DFT results

1. OH-terminated m-ZrO₂(1̄11) (4.5 bridging OH nm⁻²), surface Zr atom (bonded to 6 O, and to N of the adsorbate; 1.5 Å below the adsorbate-free surface's top heavy atom) beside intact adsorbed NMe3, coverage 0.75 per nm²: HSE06 ΔSCF on r²SCAN+rVV10 geometries (remark: its lab check passed, but had no case like this; less sure for a transition metal in a compound) Zr 3d5/2 BE shift from the substrate signal -0.20 eV